[r2SCAN+rVV10] Nd2 S2 Te1 (P-3m1, no. 164): electron effective mass in the ab plane = 0.48 m0, c-axis electron effective mass = 0.81 m0
[r²SCAN] Mg3 Mn1 S4 (P2/c, no. 13): m_e* at 4° from c = 1.7 m0, b-axis electron effective mass = 2.9 m0, electron effective mass m* along a direction tilted 4° from the reciprocal axis a* = 3.2 m0
[r2SCAN+U] Ag3 F7 Ni2 (I4/mmm, no. 139): electron effective mass in the ab plane = 0.48 m0, c-axis electron effective mass = 0.47 m0
[r2SCAN+rVV10] I1 Nb1 Se1 (R3m, no. 160): electron effective mass in the ab plane = 3.9 m0, c-axis electron effective mass = 3.7 m0